We ran r2SCAN on TiHf2Si2 in C2/m, #12 and found that its density is 8.820 g/cm³, its mean distance to the nearest neighbour is 2.530 Å, its lattice constant a is 10.82 Å, its lattice constant b is 3.757 Å, its lattice constant c is 9.691 Å and its β of the conventional cell is 118.2 °. When Ni2CuIn in Fm-3m is calculated with PBEsol, the density of states within about 0.2 eV of the Fermi level is 0.605 states/eV per atom and the mean Fermi velocity is 5.007 10⁵ m/s. When ZrNiGa in P-62m is calculated with r2SCAN, the lattice constant a is 6.848 Å, the lattice constant c is 3.443 Å, the density is 7.825 g/cm³ and the mean distance to the nearest neighbour is 2.570 Å. We ran PBEsol on Ge4SSeTe2 in R3m, #160 (R3m order with 30% unlike pairs) and found that its mean electron mass is 0.18 electron masses. We ran r2SCAN on FeCa2O3Cl in P4/nmm, #129 (-2% biaxial strain in the (001) plane) and found that its lattice constant a is 3.759 Å, its lattice constant c is 14.08 Å, its density is 3.663 g/cm³, its mean distance to the nearest neighbour is 2.171 Å, its shortest distance from O to its first shell of neighbours is 1.896 Å and its longest distance from O to its first shell of neighbours is 1.911 Å. When unstrained FeCa2O3Cl (P4/nmm) is measured, a = 3.839, c = 13.673 Å. When SiGe in P-4m2, #115 (+1.5% biaxial strain in the (100) plane) is calculated with r²SCAN-L, the volume is 22 Å³ per atom. We ran r2SCAN on Bi2GaZr3Hf3 in P-62m, #189 and found that its energy of formation is -0.5 eV per atom. When RhIrV3 in I4mm, #107 is calculated with optPBE-vdW (remark: doubtful: it includes the strain energy of another functional's geometry), the energy relative to the Cmmm order is 2.702 meV/atom.